Mg14NiO16Zn (Pmmm) by r²SCAN+U and HSE06 -> wavenumber of the most intense infrared band 393 cm⁻¹, integrated molar absorption coefficient of the strongest IR band 5250 km/mol, sum of IR intensities 19076 km/mol, maximum polar-mode LO frequency ω_LO 709 cm⁻¹
B6Co4O13 (I-43m) by r²SCAN+U and HSE06 -> wavenumber of the most intense infrared band 909 cm⁻¹, integrated molar absorption coefficient of the strongest IR band 12325 km/mol, sum of IR intensities 20196 km/mol, maximum polar-mode LO frequency ω_LO 1177 cm⁻¹
F6HoNaRb2 (I4/m) by r2SCAN meta-GGA -> wavenumber of the most intense infrared band 407 cm⁻¹, integrated molar absorption coefficient of the strongest IR band 575 km/mol, sum of IR intensities 1759 km/mol, maximum polar-mode LO frequency ω_LO 468 cm⁻¹
F3FeNa (Cmcm) by r²SCAN+U and HSE06 -> wavenumber of the most intense infrared band 330 cm⁻¹, integrated molar absorption coefficient of the strongest IR band 239 km/mol, sum of IR intensities 981 km/mol, maximum polar-mode LO frequency ω_LO 520 cm⁻¹
AsO4Ta (P-1) by r2SCAN meta-GGA -> wavenumber of the most intense infrared band 557 cm⁻¹, integrated molar absorption coefficient of the strongest IR band 1226 km/mol, sum of IR intensities 8438 km/mol, maximum polar-mode LO frequency ω_LO 944 cm⁻¹
BaMo3O10 (P21/c) by r2SCAN meta-GGA -> wavenumber of the most intense infrared band 578 cm⁻¹, integrated molar absorption coefficient of the strongest IR band 4733 km/mol, sum of IR intensities 15864 km/mol, maximum polar-mode LO frequency ω_LO 1003 cm⁻¹
BaPdS2 (Cmcm) by r²SCAN+rVV10 and r²SCAN -> wavenumber of the most intense infrared band 273 cm⁻¹, integrated molar absorption coefficient of the strongest IR band 223 km/mol, sum of IR intensities 872 km/mol, maximum polar-mode LO frequency ω_LO 334 cm⁻¹
BaLaCuO4 (I4mm) by r²SCAN and HSE06 -> wavenumber of the most intense infrared band 234 cm⁻¹, integrated molar absorption coefficient of the strongest IR band 1757 km/mol, sum of IR intensities 6111 km/mol, maximum polar-mode LO frequency ω_LO 618 cm⁻¹
CLa2N2O2 (P63/mmc) by r2SCAN meta-GGA -> wavenumber of the most intense infrared band 2093 cm⁻¹, integrated molar absorption coefficient of the strongest IR band 4342 km/mol, sum of IR intensities 8716 km/mol, maximum polar-mode LO frequency ω_LO 2189 cm⁻¹
CaO24P6Ti4 (R-3) by r2SCAN meta-GGA -> wavenumber of the most intense infrared band 963 cm⁻¹, integrated molar absorption coefficient of the strongest IR band 9979 km/mol, sum of IR intensities 54687 km/mol, maximum polar-mode LO frequency ω_LO 1239 cm⁻¹
N2NbO2Ta (C2/m) by r2SCAN meta-GGA -> wavenumber of the most intense infrared band 479 cm⁻¹, integrated molar absorption coefficient of the strongest IR band 4366 km/mol, sum of IR intensities 17991 km/mol, maximum polar-mode LO frequency ω_LO 1025 cm⁻¹
BaBi2Sr2 (P-3m1) by r²SCAN+rVV10 and r²SCAN -> wavenumber of the most intense infrared band 116 cm⁻¹, integrated molar absorption coefficient of the strongest IR band 260 km/mol, sum of IR intensities 596 km/mol, maximum polar-mode LO frequency ω_LO 135 cm⁻¹